Computed values

According to PBEsol, trigonal NiFe₂ [P3̄m1] (under biaxial strain of -3% in the (112̄0) plane) has a strain normal to the (11-20) plane of 1.719 %.